Crystal; Symmetry; System; Functional; Exothermicity of the O2 uptake reaction [eV per molecule]; Relative mass taken up as O2 in the first step [%]
PdRhSi2; No. 14; species: O2; r2SCAN; 8.83; 6.0